r2SCAN+rVV10 run on Rb₂Cs₃Br₅ (C2/m, no. 12) finished: electron mass (along b) = 0.38 m_e, electron mass (across that direction) = 0.39 m_e
r2SCAN meta-GGA run on MgAu₂S₄O₁₆ (Fdd2, no. 43) finished: electron mass (along a) = 5.5 m_e, electron mass (along c) = 16 m_e
r2SCAN+rVV10 run on C₈H₁₆Br₂S₂Se (C2/c, no. 15) finished: electron mass (at 12° from the normal to the bc plane) = 0.53 m_e, electron mass (along b) = 1.2 m_e, electron mass (at 12° from c) = 25 m_e
r2SCAN+rVV10 run on CrSCl (Pmmn) finished: electron mass (along b) = 0.19 m_e, electron mass (along a) = 9.3 m_e, electron mass (along c) = 39 m_e
r2SCAN meta-GGA run on PaCrSr₂S₆ (P2₁/c, no. 14) finished: electron mass (along b) = 3.5 m_e, electron mass (at 7° from the normal to the bc plane) = 27 m_e, electron mass (at 7° from c) = 42 m_e
r2SCAN+U+rVV10 run on Pd₂CoO₆ (P-31m, no. 162) finished: electron mass (in the ab plane) = 1.5 m_e, electron mass (along c) = 2.5 m_e
r2SCAN+rVV10 run on C₁₀H₁₀F₆N₂O₄ (P2₁/c, no. 14) finished: electron mass (along a) = 3.0 m_e, electron mass (along b) = 13 m_e, electron mass (normal to the ab plane) = 18 m_e
r2SCAN meta-GGA run on BaAl4O7 (C2/c) finished: electron mass (at 26° from a) = 0.42 m_e, electron mass (at 26° from the normal to the ab plane) = 0.45 m_e, electron mass (along b) = 0.46 m_e
r2SCAN+rVV10 run on C₁₇H₁₄Cl₂O₃ (P-1, no. 2) finished: electron mass (along a) = 3.9 m_e
r2SCAN+U run on TaCrBiO₆ (Cmm2, no. 35) finished: electron mass (along b) = 0.79 m_e, electron mass (along a) = 0.82 m_e, electron mass (along c) = 1.3 m_e
r2SCAN meta-GGA run on cadmium metaphosphate (CdP₂O₆) (P2₁2₁2₁, no. 19) finished: electron mass (along c) = 0.50 m_e, electron mass (along a) = 0.55 m_e, electron mass (along b) = 0.58 m_e
r2SCAN+U run on NiPr₂O₄ (I4/mmm, no. 139) finished: electron mass (in the ab plane) = 0.43 m_e, electron mass (along c) = 0.57 m_e
r2SCAN meta-GGA run on Ba3In2O4S2 (I4/mmm) finished: electron mass (in the ab plane) = 0.26 m_e, electron mass (along c) = 0.27 m_e
r2SCAN meta-GGA run on InZnON (Pca2₁, no. 29) finished: electron mass (along c) = 0.084 m_e, electron mass (along a) = 0.092 m_e, electron mass (along b) = 0.11 m_e
r2SCAN+U run on V₅CuO₁₂ (C2, no. 5) finished: electron mass (along b) = 1.8 m_e, electron mass (at 9° from the normal to the bc plane) = 1.9 m_e, electron mass (at 9° from c) = 16 m_e
r2SCAN meta-GGA run on dirubidium tetraborate (Rb₂B₄O₇) (P-1, no. 2) finished: electron mass (at 11° from [110]) = 0.57 m_e, electron mass (at 26° from the normal to the bc plane) = 0.59 m_e, electron mass (at 7° from the normal to the ab plane) = 0.65 m_e
r2SCAN meta-GGA run on AuO₂H (P-1, no. 2) finished: electron mass (at 9° from [111]) = 0.66 m_e, electron mass (at 11° from [01−1]) = 1.3 m_e, electron mass (at 15° from a) = 2.2 m_e
r2SCAN meta-GGA run on Ba3NdIrO6 (R-3c) finished: electron mass (in the ab plane) = 4.3 m_e, electron mass (along c) = 0.39 m_e
r2SCAN+rVV10 run on PdLa₅Se₈ (I-4, no. 82) finished: electron mass (in the ab plane) = 5.9 m_e, electron mass (along c) = 24 m_e
r2SCAN+rVV10 run on NpBa₃S₆ (R-3c, no. 167) finished: electron mass (in the ab plane) = 3.3 m_e, electron mass (along c) = 2.9 m_e
r2SCAN+U+rVV10 run on Mn₂GeI₆ (P-31m, no. 162) finished: electron mass (in the ab plane) = 1.0 m_e, electron mass (along c) = 2.4 m_e
r2SCAN+rVV10 run on ilmenite SnTiO₃ finished: electron mass (in the ab plane) = 1.9 m_e, electron mass (along c) = 1.7 m_e
r2SCAN meta-GGA run on thortveitite-type zinc diphosphate finished: electron mass (along b) = 0.42 m_e, electron mass (at 34° from the normal to the bc plane) = 0.42 m_e, electron mass (at 34° from c) = 0.49 m_e
r2SCAN meta-GGA run on Ta₂NaKO₆ (P4/mmm, no. 123) finished: electron mass (in the ab plane) = 0.45 m_e, electron mass (along c) = 0.47 m_e
r2SCAN+rVV10 run on Pb2P2Se6 (P21/c) finished: electron mass (at 17° from the normal to the bc plane) = 0.36 m_e, electron mass (at 17° from c) = 0.66 m_e, electron mass (along b) = 1.1 m_e
r2SCAN meta-GGA run on PaAgNa₂S₄ (P2/m, no. 10) finished: electron mass (along b) = 4.0 m_e, electron mass (along [101]) = 10 m_e
r2SCAN meta-GGA run on TiBaGeO₅ (C2/c, no. 15) finished: electron mass (at 4° from c) = 0.81 m_e, electron mass (along b) = 2.7 m_e, electron mass (at 4° from the normal to the bc plane) = 4.1 m_e
r2SCAN meta-GGA run on calcium zinc oxysulfide (CaZnOS) (Cmc2₁, no. 36) finished: electron mass (along a) = 0.28 m_e, electron mass (along b) = 0.30 m_e, electron mass (along c) = 0.40 m_e
r2SCAN+rVV10 run on RhCuAg₂Cl₆ (P1, no. 1) finished: electron mass (at 24° from [111]) = 0.63 m_e, electron mass (at 11° from b) = 1.5 m_e, electron mass (at 16° from [1−1−1]) = 9.1 m_e
r2SCAN+U run on MgMnVP₂O₈F₂ (P1, no. 1) finished: electron mass (at 12° from [10−1]) = 18 m_e
r2SCAN+U+rVV10 run on NiTlRbCl₆ (P312, no. 149) finished: electron mass (in the ab plane) = 1.3 m_e, electron mass (along c) = 1.6 m_e
r2SCAN meta-GGA run on LaNbRh2Bi2 (Pmn21) finished: electron mass (along b) = 0.48 m_e, electron mass (along a) = 0.55 m_e, electron mass (along c) = 1.0 m_e